Calculated properties

According to r2SCAN, CuCrSnSe4 [Imma, orthorhombic] has a quadrupole coupling size (Cr) of 1.69 MHz, a highest NQR line (Cr) of 0.854 MHz, a field gradient Vzz (Sn) of -1.94 ×10²¹ V/m² and a field gradient's asymmetry (Sn) of 0.13. At the r2SCAN level, LaNiCu4 [P-6m2, hexagonal] shows a quadrupole coupling size (Ni) of 2.86 MHz and a highest NQR line (Ni) of 1.43 MHz. At the r2SCAN level, ScVO4 [P2/c, monoclinic] shows a quadrupole coupling size (V) of 8.21 MHz and a highest NQR line (V) of 1.75 MHz. According to r2SCAN+rVV10, ZnGaSb2 [I-42d] has a quadrupole coupling size (Ga) of 0.611 MHz, a highest NQR line (Ga) of 0.305 MHz, a field gradient Vzz (Sb) of 5.77 ×10²¹ V/m², a field gradient's asymmetry (Sb) of 0.78, a quadrupole coupling size (Sb) of 75.8 MHz and a highest NQR line (Sb) of 20.8 MHz. According to r2SCAN, CaCuIn3 [Pnma, orthorhombic] has a quadrupole coupling size (Cu) of 4.06 MHz and a highest NQR line (Cu) of 2.06 MHz. At the r2SCAN level, La2Th [I4/mmm, tetragonal] shows a quadrupole coupling size (Th) of 1204 MHz and a highest NQR line (Th) of 361 MHz. At the r2SCAN level, ScPdAgAu [I-4m2, tetragonal] shows a quadrupole coupling size (Pd) of 23.6 MHz, a highest NQR line (Pd) of 7.08 MHz, a field gradient Vzz (Ag) of -9.60 ×10²¹ V/m² and a field gradient's asymmetry (Ag) of 0.00. At the r2SCAN+U level, CsNpV2O8 [C2/m, monoclinic] shows a quadrupole coupling size (V) of 3.38 MHz and a highest NQR line (V) of 0.651 MHz.